{"formula": "Sn₂Ge₃Si₇", "sg": "Pm, monoclinic", "case": "neutral antisite Ge on the Si sublattice (site 4 of 7), 24-atom supercell, referenced to the pure elements", "xc": "PET-OMat-S (machine-learned potential)", "defect formation energy [eV]": -0.08}
{"formula": "SrZn4Ge3", "sg": "P4/mmm", "case": "neutral Ge vacancy (5-fold site), 32-atom cell, from the pure elements", "xc": "PET-MAD-S 1.6 (machine-learned potential)", "defect formation energy [eV]": 1.21}
{"formula": "HfZnMgO₄", "sg": "Imma, orthorhombic", "case": "neutral antisite Zn on the Mg sublattice, 28-atom supercell, referenced to the pure elements", "xc": "HSE06 hybrid DFT", "remark": "doubtful: it includes the strain energy of another functional's geometry", "defect formation energy [eV]": 2.80}
{"formula": "Al₃GaN₃P", "sg": "Cm, monoclinic", "case": "neutral Ga-site vacancy (next to 4 N), 32-atom supercell, referenced to the pure elements", "xc": "MACE-MPA-0+D3(BJ) (machine-learned potential)", "defect formation energy [eV]": 4.44}
{"formula": "Zn₄RhY", "sg": "F4̄3m, cubic", "case": "neutral Zn-site vacancy, 24-atom supercell, referenced to the pure elements", "xc": "PET-MAD-S 1.6 (machine-learned potential)", "remark": "doubtful: the cell isn't fully relaxed", "defect formation energy [eV]": 0.71}
{"formula": "Ta3W2N5", "sg": "Amm2", "case": "neutral Ta vacancy (site 3 of 3), 50-atom cell, from the pure elements", "xc": "r2SCAN+SOC", "remark": "doubtful: it includes the strain energy of another functional's geometry", "defect formation energy [eV]": 0.76}
{"formula": "Ga₄Au₃PdBa₂", "sg": "P4̄m2, tetragonal", "case": "neutral Ga-site vacancy (site 1 of 3), 30-atom supercell, referenced to the pure elements", "xc": "PET-OMAD-S (machine-learned potential)", "defect formation energy [eV]": 0.99}
{"formula": "Pd₃PtCa₂Si₄", "sg": "P4̄m2, tetragonal", "case": "neutral antisite Ca on the Pd sublattice (4-fold site), 40-atom supercell, referenced to the pure elements", "xc": "r2SCAN+SOC", "remark": "doubtful: it includes the strain energy of another functional's geometry", "defect formation energy [eV]": 1.82}